1. In2S3 (indium sulphide) (P6_1): HSE06 ion-clamped dielectric constant 5.29, n 2.30, double refraction 0.018, reflectance in the transparent region below the gap 0.155, electronic polarizability αe 18.1 Å³ per formula unit; vs measured: In2S3 (β, I41/amd): electronic permittivity 6.5 (300 K, n-type); In2S3 (γ, P-3m1): refractive index 2.84 (300 K, Sb-doped)